Simulation summary

| Compound | System | Functional | Remark | Result |
|---|---|---|---|---|
| (-111) facet of monoclinic HfO₂ bearing 2.3 terminal and 6.9 bridging chlorine atoms per square nanometer | reaction Cl* + SiMe3(NMe2) → NMe2* + SiMe3Cl (SiMe3(NMe2) = (dimethylamino)trimethylsilane), 1.31 nm² cell | optB88-vdW//r²SCAN+rVV10 | r2SCAN+rVV10 missed its lab check on barriers; includes the strain of a crowded layer | activation energy from the adsorbed state 2.73 eV; apparent activation energy relative to the separated reactants 2.08 eV |
| O-covered Ir(111) (0.25 ML, fcc sites, 2×2) | surface Ir atom (bonded to H and 9 Ir; 1.2 Å below the adsorbate-free surface's top heavy atom) beside intact adsorbed SiH2Cl2, coverage 0.98 per nm² | r²SCAN ΔSCF on r²SCAN+rVV10 geometries | its lab check passed, but had no case like this; at best metastable, as a reacted form is lower | binding energy E_b of the iridium 4f7/2 level with respect to the Fermi energy after calibration to one experimental line 60.33 eV; Ir 4f7/2 binding energy shift relative to the substrate peak -0.47 eV; initial-state part of BE(Ir 4f7/2) − BE(substrate Ir 4f7/2) -0.53 eV; final-state relaxation term in BE(Ir 4f7/2) − BE(substrate Ir 4f7/2) 0.06 eV |
| In-Ga-Zn oxide (amorphous, 3:1:2 metal atomic ratio) | O atom (bonded to 1 In and 2 Ga; 2.86 Å from the defect) at an O vacancy holding one H (charge +1; as H on metal; the missing O was bonded to 1 In, 1 Ga and 2 Zn; nearest metals Zn at 2.0 Å, Zn at 2.0 Å, In at 2.5 Å, Ga at 2.9 Å and Ga at 3.2 Å) | r2SCAN | not checked against measurements; a learned potential made the glass; without the cell's charged background, about 0.2 eV higher per unit of positive charge; with the core hole its sign may differ | O 1s BE shift (initial state only) vs. mean O BE of the defect-free film 0.29 eV; initial-state chemical shift of the O 1s XPS binding energy from the same atom's defect-free value 0.19 eV |
| substitutional defect Al_S in an unsupported 2H-MoS₂ sheet one monolayer thick | - | rev-vdW-DF2 | a lower bound, as the guest's own compounds aren't counted; not checked against measurements | formation energy of the neutral defect under Mo-rich conditions, with μ_Al referenced to fcc Al 2.29 eV; formation energy of the neutral defect under S-rich conditions, with μ_Al referenced to fcc Al 3.62 eV |
| the reaction Ti(NH)Br* → Ti(HBr)N* on N/Ti-terminated TiN(100) | - | harmonic transition-state theory on r²SCAN+rVV10//rev-vdW-DF2 | the same calculation in rev-vdW-DF2 missed its lab check on barriers | 200 °C forward rate constant, log10(k/s⁻¹) -21.8; 300 °C forward rate constant, log10(k/s⁻¹) -15.7; 400 °C forward rate constant, log10(k/s⁻¹) -11.4; log10 of the reverse rate constant in s⁻¹ at 300 °C 12.4 |
| amorphous Al₂O₃ with 7.2×10¹⁴ OH/cm² | reaction MoCl5 → MoCl4* + Cl* at a full inhibitor layer of butylsilane (bound by SiH3(nBu) + H* → SiC4H11* + H2; 2.7 per nm²), less one molecule per cell,, 1.11 nm² cell | rev-vdW-DF2//r²SCAN+rVV10 | not checked against measurements; in the adsorbed product the ligand only bridges to the surface; one patch of a glass that a learned potential made; the slab has a lower form | reaction energy before product desorption, relative to the separated reactants -0.97 eV |
| V_O+H complex in a-GaZnO with Ga:Zn = 5:1 | mean over sites | HSE06 | a learned potential made the glass; not checked against measurements; leaves out levels buried in the valence band, so may be too shallow | occupied Kohn–Sham defect level relative to the CBM, q = -1 -1.94 eV |
| antipolar orthorhombic Hf₀.₅Zr₀.₅O₂ (space group Pbca) with substitutional germanium at 3.12% of cation sites and charge-uncompensated vacancies at 3.12% of O sites | stress-free, one quasi-random Zr16Hf15GeO62 cell | HSE06 on r²SCAN+rVV10 geometries | not checked against measurements | total energy difference with respect to the polar Pca2_1 polymorph 3.0 meV per formula unit |